Simulation summary

compound  space group  system  theory  remark  result
amorphous Ga-Zn-O with Ga:Zn = 2:1  -  O atom (neighbours Zn at 1.86 Å (which has 3 O), Zn at 1.90 Å (4 O), Zn at 1.91 Å (4 O); 2.55 Å from the defect) at interstitial H (charge 0; as H on metal; nearest metals Zn at 1.7 Å, Zn at 2.8 Å, Ga at 3.2 Å, Ga at 3.3 Å and Ga at 3.4 Å)  HSE06 on r²SCAN geometries  a learned potential made the glass; this form is never the stable one in HSE06  ¹⁷O a_iso -24.0 MHz; smallest-magnitude principal value of the ¹⁷O hyperfine tensor 10.0 MHz; intermediate-magnitude principal value of the ¹⁷O hyperfine tensor 10.0 MHz; largest-magnitude principal component of the oxygen-17 hyperfine interaction -91.0 MHz
bare (100)-oriented silicon surface with asymmetric dimers in a primitive (2×2) pattern  -  surface Si atom (bonded to 3 Si, and to C of the adsorbate; 0.3 Å below the adsorbate-free surface's top heavy atom; one of 2 alike) beside intact adsorbed benzotriazole, coverage = 0.85/nm2  HSE06 ΔSCF on r²SCAN+rVV10 geometries  its lab check passed, but had no case like this  Si 2p3/2 XPS peak position on a binding-energy scale zeroed at the adsorbate-free surface's vacuum level and calibrated with one measured line 104.48 eV; Si 2p3/2 chemical shift referenced to the substrate's own Si 2p3/2 line 0.19 eV
wurtzite AlN  P63mc  Mo on Al's site, charge +3, no free-carrier scattering, averaged over directions  PBEsol (partly with r²SCAN force constants) + T-matrix and Boltzmann transport  the same calculation in r2SCAN missed its lab check on dopants that give free carriers; the defect's scattering is probably a little low; from a small supercell, whose images affect the defect strongly  lattice heat conductivity for 1 × 10¹⁷ defects per cubic centimetre at 300 K 311 W/(m K); phonon heat conductivity for 1 × 10¹⁸ defects per cubic centimetre at 300 K 302 W/(m K); lattice thermal conductivity κl (300 K, 1e19 defects/cm³) 240 W/(m K); phonon thermal conductivity at 300 K and a defect density of 1 × 10²⁰ cm⁻³ 108 W/(m K); lattice part of the thermal conductivity at 300 K with 1 × 10²¹ defects per cm³ 34.2 W/(m K)
gaseous InMe3(py)  -  name: trimethyl(pyridine)indium  ωB97M-V//ωB97X-D3(BJ)  -  C 2p character of the orbital vacated on vertical ionization 76 %; In 5p character of the orbital vacated on vertical ionization 10 %; H 1s character of the orbital vacated on vertical ionization 5 %; C 2s character of the orbital vacated on vertical ionization 5 %; root-mean-square radius of the orbital emptied on vertical ionisation 2.1 angstrom
(111) facet of MgO, hydroxylated to 13.1 bridging OH per nm²  -  C atom (in C6H6N; bonded to N and 2 C) of the adsorbed product of the step OH* + aniline → NHPh* + H2O, coverage = 1.09/nm2  r²SCAN ΔSCF on r²SCAN+rVV10 geometries  the product may have lower forms  C 1s XPS peak position on a binding-energy scale zeroed at the adsorbate-free surface's vacuum level and calibrated with one measured line 288.41 eV
wurtzite AlN with 41.7% Sc on the cation sublattice  -  zero pressure, single Al₂₈Sc₂₀N₄₈ SQS realization, uniform (no nucleation or domain walls) switching through the layered hexagonal structure  r²SCAN+rVV10  -  half of the polarisation reversal 2P_s along the c-axis 102.5 μC/cm²; anion switching displacement relative to the cations (mean) 0.990 angstrom; Z* of an anion averaged over its travel -3.05 e
amorphous TiO2 with 4.1 OH per nm²  -  reaction O-H* + HfCp(OMe)3 → O-Hf(C5H5)(OMe)2* + MeOH (HfCp(OMe)3 = (cyclopentadienyl)trimethoxohafnium), 1.46 nm² cell, gas at 10 Pa  transition-state theory on HSE06-D3(BJ)//r²SCAN+rVV10  not checked against measurements; one patch of a glass that a learned potential made; with estimated vibrations  Ea,des of the gaseous product at 250 °C (Arrhenius) 1.16 eV; log10(k_des/s⁻¹) of the gaseous product at 250 °C 7.2
gaseous WOI3  -  10 Pa partial pressure, N₂ buffer gas at 100 Pa  unimolecular rate theory on r²SCAN-D4//PBE0-D3(BJ)  the same calculation in ωB97M-V missed its lab check on main-group rates  log₁₀ k_uni,tot (s⁻¹), upper bound for one-step decomposition at T = 100 °C -19.0; log₁₀ k_uni,tot (s⁻¹), upper bound for one-step decomposition at T = 200 °C -11.9; log₁₀ k_uni,tot (s⁻¹), upper bound for one-step decomposition at T = 300 °C -7.6; log₁₀ k_uni,tot (s⁻¹), upper bound for one-step decomposition at T = 400 °C -4.6; T at which k_uni,max = 0.01 s⁻¹ (upper bound, all one-step unimolecular decomposition channels) 530 °C
B at the symmetric Σ3 (111)[11̄0] tilt GB in body-centered cubic Mo  -  interstitial solute, areal density 5.82 nm⁻²  LAK + Landauer transport  the same calculation in r2SCAN missed its lab check on pure metals' clean boundaries  change in specific resistance relative to the clean grain boundary -0.024 fΩ m²; area-specific resistance 0.780 fΩ m²; mean reflection coefficient for electrons 47.6 %; Landauer conductance per unit cross-sectional area 0.6097 ×10¹⁵ S/m²
aqueous-phase reaction VOF₂(OH)(H₂O)₂ → VO₂F₂⁻ + 2 H₂O + H⁺  -  -  ωB97M-V/C-PCM//B3LYP-D4 with no outer waters and a literature proton hydration energy  the same calculation in ωB97M-V/SMD missed its lab check  pK_a at 25 °C -5.4
clean Ru(0001)  -  reaction [C2H5O]* + Hf(OtBu)4 → OtBu* + [C2H5O]Hf(OtBu)3 (Hf(OtBu)4 = tetrakis(tert-butoxo)hafnium) at a full inhibitor layer of ethanol (bound by EtOH → C2H5O* + ½ H2; 5.7 per nm²), less one molecule per cell,, 1.57 nm² slab cell, gas phase at 10 Pa  transition-state theory on rev-vdW-DF2//r²SCAN+rVV10  not checked against measurements; an unconfirmed saddle; with estimated vibrations  log10 of the rate constant from the adsorbed state in s⁻¹ at 250 °C -8.5
AlH(CH₃)₂* → AlH(CH₃)* + CH₃* on CH₃-precovered, Al-terminated θ-CuAl₂(001) (6.8 CH₃/nm²)  -  slab cell with a surface area of 1.46 nm²  RPBE//rev-vdW-DF2  the surface itself rearranges; the layer rearranges into a higher form than its reference, and a lower one may exist; the saddle has no imaginary mode on a rigid slab  reverse activation barrier from the separately adsorbed products 0.36 eV
Ru(dmbd)(CO)2 adsorbed on Al-terminated RuAl(100)  -  dmbd: 2,3-dimethylbutadiene  r²SCAN+rVV10//rev-vdW-DF2  the same calculation in rev-vdW-DF2 missed its lab check  E_f (vs. Ru(s), CH₄(g), H₂O(g), H₂(g)) 8.13 eV
amorphous oxide with a metal composition of In:Ga:Zn = 5:1:6  -  O atom (bonded to 4 In; 3.48 Å from the defect) at an O vacancy holding one H (charge -1; as H on metal; the missing O was bonded to 1 In, 1 Ga and 1 Zn; nearest metals Ga at 1.8 Å, Zn at 2.1 Å, In at 2.7 Å, In at 3.0 Å and Zn at 3.0 Å)  DFT (r2SCAN)  such values missed their lab check; a learned potential made the glass; it may ionize in a larger cell; metals trap two of the electrons, and in HSE06 such forms are almost never as stable as charge +1; includes a lasting rearrangement of the glass  ¹⁷O C_Q 4.52 MHz; electric-field-gradient (EFG) asymmetry η 0.35
ZnO (zinc monoxide)  -  substitutional barium impurity at the zinc site  hybrid DFT (HSE06)  this charge state isn't settled  r_min(Ba–O), charge state q = 0 2.40 angstrom; Ba dopant offset from the lattice site at q = 0 0.15 angstrom
tetragonal WSi₂ (tungsten silicide)  No. 139  nickel diffusion by exchange with a vacancy, on the Si sublattice, in a pair with one Si vacancy  RPBE on r²SCAN geometries  not checked against measurements; may not be converged with the cell's size; a lower, disordered structure isn't counted  vacancy–solute binding energy, positive for attraction -0.38 eV
the aqueous cleavage of the Ga-O bond of Ga(OH)2(H2O)-OGa(OH)2(H2O) (a cluster model of Ga2O3) by acid hydrolysis with H3O⁺  -  3 further explicit waters, etchant at 1 mol/L, hydrolysis  r²SCAN-D4/SMD//B3LYP-D4  this method missed its lab check; the change with temperature is unreliable; the metal has fewer neighbors than in many solids, so may react far more easily than its film; the metal may hold too few waters; ωB97M-V's barriers on metals are below measured ones; forms with a further bridge, which can be much lower, were left out  log10 of the pseudo-first-order Eyring rate constant per bond in s⁻¹ at 80 °C and 1 mol/L etchant 7.6; log10 of the pseudo-first-order Eyring rate constant per bond in s⁻¹ at 160 °C and 1 mol/L etchant 7.5
silver impurity at the Σ5 (310)[001] symmetric tilt boundary in fcc rhodium  -  1.09 solute atoms/nm²  DFT (r2SCAN)  this method missed its lab check  lowest segregation energy E_seg,min with respect to the most stable solute site in bulk Rh (negative if bound) -0.75 eV
bare InP(110) surface  -  F atom (bonded to P of the surface) of reacted F2 (split into F (on P) and F (on In)), coverage = 0.68/nm2  r²SCAN+rVV10  other products may be lower  r(F_ads–P_surf) 1.62 angstrom; vertical position with respect to the top non-H surface atom prior to adsorption 0.9 angstrom
α-cristobalite SiO₂(101) surface with 4.9 single silanol groups per nm²  -  band of the symmetric Si-O stretch of O bonded to two Si (mixed with the skeletal bend at Si bonded to C and three O; motion of the slab's own bonds; one mode per cell) at the reacting site after the step O-H* + Si(nPr)(OMe)3 → O-Si(nPr)(OMe)2* + MeOH, 1.6 nm² per periodic cell  DFT-PBEsol  the product may have lower forms  mean length of the bonds involved in the stretch 1.625 angstrom
the reaction Ti(CH3)2Cp2* → Ti(CH3)2(Cp)* + (Cp)* on Si-terminated C54-TiSi2(111)  -  -  harmonic transition-state theory on r²SCAN+rVV10//rev-vdW-DF2  the same calculation in rev-vdW-DF2 missed its lab check on barriers; the surface itself rearranges; a much lower path may exist; DFT didn't follow the whole path  log10 of the backward rate constant in site⁻¹ s⁻¹ at 300 °C and unit coverages 3.5
polycrystalline L12 Al3Sc interconnect line with a 1 nm nonconducting liner  -  trench twice as deep as wide, 295 K, diffuse walls, no grain boundaries  PBEsol + a Boltzmann-Landauer line model  not checked against measurements; some of the line model's inputs missed their lab checks  R/L at 12 nm trench width 658 Ω/μm
gaseous Rh(OMe)2  -  name: dimethoxorhodium  binary-encounter-Bethe (BEB) theory on Hartree-Fock orbitals with an ωB97M-V threshold  not checked against measurements; Hartree-Fock's electronic state may differ from DFT's  total EI cross section (70 eV) 12.7 Å²; total EI cross section (100 eV) 12.9 Å²; total EI cross section (200 eV) 10.9 Å²; total EI cross section (500 eV) 6.75 Å²; total EI cross section (1000 eV) 4.18 Å²
NH₃* + I* → NH₂* + HI* on TiN(100) (N/Ti termination)  -  -  r²SCAN+rVV10//rev-vdW-DF2  the same calculation in rev-vdW-DF2 missed its lab check; a lower minimum lies just before the saddle; the top lies below the separated reactants or products  activation barrier from reactants adsorbed at infinite separation 2.16 eV